Computed values

| formula | symmetry | theory | bulk modulus [GPa] |
|---|---|---|---|
| MoSi3C4 | Pmm2, orthorhombic | DFT-HSE06 | 228 |
| Ti6AlSnC2 | Fm-3m, cubic | MACE-MPA-0 (machine-learned potential) | 147 |